Calculated properties

An O atom (bonded to 2 In and 1 Ga; 3.45 Å from the defect) at an O vacancy holding two H (charge 0; as two H on metals; the missing O was bonded to 2 In and 1 Zn; nearest metals In at 2.0 Å, In at 2.4 Å, Zn at 3.2 Å, Ga at 3.3 Å and Ga at 3.6 Å) in a-InGaZnO₄ was studied in HSE06 on r2SCAN geometries (remark: such values missed their lab check; a learned potential made the glass), where its C_Q(¹⁷O) equals 6.66 MHz.